Calculated properties

LDA run on Ti-decorated Σ17 (410)[001] symmetric tilt GB in face-centred cubic Cu, dopant on Cu site, 1.26 dopant atoms/nm² (remark: the functionals differ on the solute's moment) finished: magnetic moment of the Ti solute = 0.00 μB